DFT results

| Crystal | Space group | System | Method | Remark | Result |
|---|---|---|---|---|---|
| wurtzite AlN | P63mc | Li on Al's site next to a vacancy of N, charge +1 | r2SCAN | such values missed their lab check | N 1s BE(defective) − BE(pristine), initial state only, 2-atom mean for the lower-valued of 2 kinds of site at 2.4 Å from the defect centre -0.79 eV; initial-state N 1s core-level shift (CLS, binding-energy scale) from pristine bulk for one atom in the shell 2.4 Å from the defect center, higher in value of the shell's 2 site classes -0.60 eV; initial-state N 1s core-level binding-energy shift relative to the perfect crystal, averaged over 2 atoms 3.3 Å from the defect center 0.93 eV; defect-induced change in the 1s binding energy of one nitrogen atom 4.0 Å from the center of the defect (initial-state model, relative to the perfect crystal) 0.98 eV; defect-induced change in the 1s binding energy of one nitrogen atom 4.1 Å from the center of the defect (initial-state model, relative to the perfect crystal) 1.00 eV; defect-induced change in the 1s binding energy of one nitrogen atom 5.3 Å from the center of the defect (initial-state model, relative to the perfect crystal) 1.23 eV |
| β-Si3N4 | P63/m | Mg on Si's site next to Si on N's site, charge +3, on the N site with 3 Si at 1.73 to 1.74 Å | r2SCAN | such values missed their lab check | initial-state N 1s core-level shift (CLS, binding-energy scale) from pristine bulk for one atom in the shell 3.1 Å from the defect center, higher in value of the shell's 2 site classes 2.13 eV; defect-induced change in the 1s binding energy of one nitrogen atom 3.2 Å from the center of the defect (initial-state model, relative to the perfect crystal) 1.89 eV; defect-induced change in the 1s binding energy of one nitrogen atom 3.4 Å from the center of the defect (initial-state model, relative to the perfect crystal) 1.73 eV; initial-state N 1s core-level binding-energy shift relative to the perfect crystal, averaged over 2 atoms 3.6 Å from the defect center 1.29 eV; defect-induced change in the 1s binding energy of one nitrogen atom 4.5 Å from the center of the defect (initial-state model, relative to the perfect crystal) 3.01 eV |